Simulation summary

According to HSE06 at r2SCAN's lattice, the Cl-Si pair (Cl_O–Si_Zr) in m-zirconium dioxide (C1-symmetric defect at the 3-fold O site, q = -1) has a mean Si–O distance (defect Si to 2 O neighbours) of 1.695 Å.